Crystal; Symmetry; System; Theory; Result
Al2BNAs2; Cm; -; HSE06 hybrid DFT; "lattice parameter a 11.48 angstrom; lattice parameter b 3.475 angstrom; c-axis lattice parameter 4.979 angstrom; ρ_calc 4.191 g cm⁻³; mean nearest-neighbour distance 1.881 angstrom; average distance between each As atom and its closest neighbour 2.143 angstrom"
BaSrNCl; R3m, no. 160; K(Sr) center, 1 in every 7 substituted; r2SCAN meta-GGA; "lattice parameter a 4.012 angstrom; c-axis lattice parameter 21.96 angstrom; average nearest-neighbor distance at the 3-coordinate dopant site 3.028 angstrom; per-atom volume change ΔV/V0 0.955 %"